r²SCAN gives LiIn2SbO6 (R3) a net magnetic moment μ of 0.00 Bohr magnetons per atom.

HSE06 gives Ca3SnH2 (Cmcm) a net magnetic moment μ of 0.00 Bohr magnetons per atom.

r²SCAN predicts that Zn2(SO4)S (I-42d) has a net magnetic moment μ of 0.00 Bohr magnetons per atom.

r²SCAN gives NaCuH3 (I4/mcm) a net magnetic moment μ of 0.00 Bohr magnetons per atom.

r²SCAN predicts that BaAg2O4 (I41/a) has a net magnetic moment μ of 0.00 Bohr magnetons per atom.

r²SCAN+rVV10 gives Li7F (P4/nmm) a net magnetic moment μ of 0.00 Bohr magnetons per atom.

r²SCAN gives CsNa2Ag3P2 (R-3m) a net magnetic moment μ of 0.00 Bohr magnetons per atom.

r²SCAN predicts that ScMgZr (P4mm) has a net magnetic moment μ of 0.00 Bohr magnetons per atom.

r²SCAN gives NbMnGe (Pnma) (remark: the magnetic order is undecided) a net magnetic moment μ of 0.78 Bohr magnetons per atom.

r²SCAN+rVV10 predicts that K2NiF4-type Cs2CdCl4 (I4/mmm) has a net magnetic moment μ of 0.00 Bohr magnetons per atom.

r²SCAN+rVV10 gives K6SiO4Br2 (F-43m) a net magnetic moment μ of 0.00 Bohr magnetons per atom.

r²SCAN gives TlCl (Fm-3m) a net magnetic moment μ of 0.00 Bohr magnetons per atom.

rev-vdW-DF2 gives Hf5SbTe4 (Amm2) a net magnetic moment μ of 0.00 Bohr magnetons per atom.

PBEsol predicts that HfGeS (P4/nmm) has a net magnetic moment μ of 0.00 Bohr magnetons per atom.

HSE06 predicts that CsLu(CO3)2 (R-3m) has a net magnetic moment μ of 0.00 Bohr magnetons per atom.

r²SCAN gives Na3SbSeS3 (R3m) a net magnetic moment μ of 0.00 Bohr magnetons per atom.

r²SCAN+rVV10 gives Y2Ga3Ge3 (Amm2) a net magnetic moment μ of 0.00 Bohr magnetons per atom.

r²SCAN gives LiBeScN2 (P3m1) a net magnetic moment μ of 0.00 Bohr magnetons per atom.

r²SCAN+D4 predicts that cubic antiperovskite Li3HS has a net magnetic moment μ of 0.00 Bohr magnetons per atom.

r²SCAN predicts that LuBe13 (Fm-3c) has a net magnetic moment μ of 0.00 Bohr magnetons per atom.

PBEsol predicts that AcC6 (P6/mmm) has a net magnetic moment μ of 0.00 Bohr magnetons per atom.

vdW-DF-cx predicts that α-SnO (P4/nmm) has a net magnetic moment μ of 0.00 Bohr magnetons per atom.

r²SCAN gives TiV3C2As2 (P3m1) a net magnetic moment μ of 0.00 Bohr magnetons per atom.

r²SCAN predicts that Li3Al2Nb3O12 (R3) has a net magnetic moment μ of 0.00 Bohr magnetons per atom.